According to r2SCAN shifted to the HSE06 gap, CsNiH3 (space group P6_3/mmc) has a refractive index at 589 nm (across c) of 1.91 and a refractive index at 589 nm (along c) of 3.01.
At the r2SCAN+rVV10 shifted to the HSE06 gap level, C16H10CrO6S (space group P2_1/m) shows a refractive index at 589 nm (along b) of 1.82, a refractive index at 589 nm (nearly perpendicular to the bc plane) of 2.05 and a refractive index at 589 nm (at 4° from c) of 2.46.
At the r2SCAN+U shifted to the HSE06 gap level, Tl2Mn3F8 (space group C2/m) shows a refractive index at 589 nm (nearly perpendicular to the bc plane) of 1.64, a refractive index at 589 nm (at 6° from c) of 1.64 and a refractive index at 589 nm (along b) of 1.65.
At the r2SCAN shifted to the HSE06 gap level, Ba(OH)Cl (space group Pnma) shows a refractive index at 589 nm (along a) of 1.77, a refractive index at 589 nm (along b) of 1.78 and a refractive index at 589 nm (along c) of 1.77.
According to r2SCAN+U shifted to the HSE06 gap, CaMnO2Br (space group C2/m) has a refractive index at 589 nm (at 36° from c) of 1.87, a refractive index at 589 nm (at 23° from a) of 2.07 and a refractive index at 589 nm (along b) of 2.08.
According to r2SCAN+rVV10 shifted to the HSE06 gap, CH9Cl2N5 (space group P2_1/c) has a refractive index at 589 nm (at 38° from a) of 1.65, a refractive index at 589 nm (along b) of 1.70 and a refractive index at 589 nm (at 33° from c) of 1.71.
According to r2SCAN shifted to the HSE06 gap, Zn7V3O12(SO4)(OH)3 (space group P63mc) has a refractive index at 589 nm (across c) of 2.00 and a refractive index at 589 nm (along c) of 1.98.
According to r2SCAN shifted to the HSE06 gap, Rb2Pu3AsO12 (space group P1) has a refractive index at 589 nm (at 51° from c) of 2.11, a refractive index at 589 nm (at 22° from a) of 2.31 and a refractive index at 589 nm (at 38° from b) of 2.45.